First-principles data

Q: What does r2SCAN give for Ru: the Ru(0001) surface with 2 C and 2 O added, structure d13577?
A: The energy relative to the initial configuration is -0.63 eV.

Q: What does PBEsol give for HfO2: monoclinic HfO2 with 1 C and 2 F added, structure 3d142d?
A: The energy relative to the initial configuration is -0.21 eV.

Task: estimate the r2SCAN result for SiO2: α-quartz with 2 O and 2 H added, structure e7dce9.
Answer: energy relative to the initial configuration -0.12 eV

Q: What does r2SCAN give for SiC: 4H-SiC with 2 N and 1 Si added, structure 9731df?
A: The energy relative to the initial configuration is -1.99 eV.

Task: estimate the r2SCAN result for Si: silicon with 2 Si and 1 Sn added, structure 14bd44.
Answer: energy relative to the initial configuration -2.12 eV

Q: What does PBEsol give for the defect complex in In2O3 created by introducing 2 Ga, 1 O and 1 Si and removing 3 In (charge state −1, configuration 58469d)?
A: The energy relative to the initial configuration is -0.09 eV.

Q: What does PBEsol give for MoSe2: monolayer MoSe2 with 1 Mo, 1 Ti and 1 H added, structure 855ca0?
A: The energy relative to the initial configuration is -0.53 eV.

Q: What does PBEsol give for MoS2: monolayer MoS2 with 3 H added and 1 S removed, structure 6ec1e9?
A: The energy relative to the initial configuration is -0.93 eV.